gaseous HF was studied in ωB97X-D3(BJ), where its μ_tot equals 1.90 D.
the Σ3 (771)/(113)[1-10] asymmetric tilt grain boundary in diamond-cubic C was studied in DFT-r2SCAN (remark: not checked against measurements), where its Griffith work of fracture of the perfect crystal on the boundary planes equals 11.54 J/m².
Ti-doped antipolar orthorhombic Pbca Hf0.5Zr0.5O2 with 18.8% of the cation sites occupied by Ti (relaxed lattice parameters and positions (zero stress), one Hf13Zr13Ti6O64 SQS, no configurational averaging) was studied in HSE06 on r2SCAN+rVV10 geometries (remark: not checked against measurements), where its calculated bandgap (counting any defect levels) equals 4.3 eV.
the gas-phase reaction CrBr → Cr + Br was studied in a collision-limit estimate on ωB97M-V//PBE0-D3(BJ) (remark: not checked against measurements), where its common logarithm of an upper bound on the high-pressure-limit rate constant in s⁻¹ at 200 °C equals -20.7, its common logarithm of an upper bound on the high-pressure-limit rate constant in s⁻¹ at 300 °C equals -14.6 and its common logarithm of an upper bound on the high-pressure-limit rate constant in s⁻¹ at 400 °C equals -10.3.
Within r2SCAN with HSE06 band edges, Ni_Ta in orthorhombic tantalum(V) nitride (8f site, 6-fold N coordination, ⟨d⟩ = 2.09 Å) (remark: such peaks were too low in GaN; this method missed its lab check on levels) is found to have a PL peak position for radiative electron capture by the -1 charge state of 0.57 eV.
the reaction Ni(iPr-amd)2(g) → Ni(s) + 2 CH3CH(CH3)NCHCH3(g) + 2 CH3CN(g) + C2H4(g) + H2(g) (iPr-amd: N,N'-diisopropylacetamidinate) was studied in ωB97M(2) with measured sublimation enthalpies (remark: the same calculation in ωB97M-V missed its lab check), where its 298 K reaction enthalpy equals 2.66 eV.
Within optB88-vdW//rev-vdW-DF2, the reaction SiI* → I* + Si* on Cu(111) (remark: the same calculation in rev-vdW-DF2 missed its lab check; the saddle is mainly another motion than the bond's breaking) is found to have an activation energy from the adsorbed reactant of 0.19 eV.
Within r2SCAN+rVV10//rev-vdW-DF2, the reaction CH3N* → CH3* + N* on Al-terminated θ-CuAl2(001) (remark: the same calculation in rev-vdW-DF2 missed its lab check) is found to have an activation energy from the adsorbed reactant of 1.86 eV.
The initial uptake of (1-ethyl-1,4-cyclohexadiene)(ethylbenzene)ruthenium after the inhibitor butylphosphonic acid (100 Pa; a full layer wherever it stays) on bare TiN(100) against amorphous SiO2 terminated by 4.1 OH per nm² (gas-phase precursor at a pressure of 10 Pa) was studied in transition-state theory on optB88-vdW//r2SCAN+rVV10 (no better than guessing on published processes) (remark: r2SCAN+rVV10 missed its lab check on sticking probabilities; first steps on ideal surfaces, not a film's selectivity; one patch of a glass that a learned potential made; the reference surface relaxed to a lower form; the slab has a lower form; this approach missed its lab check on selectivity; uptake on SiO2 may be too low; uptake on TiN(100) may be too low), where its decades of uptake selectivity, TiN(100) over SiO2, at 150 °C equals -73.7, its decades of uptake selectivity, TiN(100) over SiO2, at 250 °C equals -60.7 and its decades of uptake selectivity, TiN(100) over SiO2, at 350 °C equals -51.8.
Within r2SCAN+rVV10, tin atom replacing molybdenum in a free-standing 2H-MoSe2 monolayer (remark: such values missed their lab check) is found to have a donor level (0/+) above E_v of 0.17 eV, a donor level (0/+) below E_c of 1.40 eV, a (+1/0) charge transition level relative to the vacuum level of -5.41 eV, an acceptor level (−/0) above E_v of 0.90 eV, an acceptor level (−/0) below E_c of 0.67 eV and a (0/-1) charge transition level relative to the vacuum level of -4.68 eV.
Within PBEsol on r2SCAN geometries, V on Ta's site in amorphous Ta36Si14N50 (mean over sites) (remark: not checked against measurements; a learned potential made the glass; only 1 site gave a value; sites were chosen for an easy hop of the host's atom) is found to have an energy gained on bringing a Ta vacancy from far away to a neighbouring site of -0.70 eV, a migration energy for exchange with a neighbouring Ta vacancy of 0.95 eV and a relative activation energy for vacancy hopping vs Ta (barrier difference less binding) of 0.66 eV.
Within RPBE, near-interface oxygen vacancy in a-SiO2/a-InGaZnO4, structural model 2 (1.2 Å into the amorphous InGaZnO4 from interface 1, total charge 0, reaction: the O vacancy + H2 → 2 H on its cations) (remark: one path at one site in one model; not checked against measurements) is found to have an initial-state energy on the reaction path, measured from the bare neutral site and isolated H2 of 0.53 eV and a saddle-point energy relative to the neutral site and H2 at infinite separation of 1.55 eV.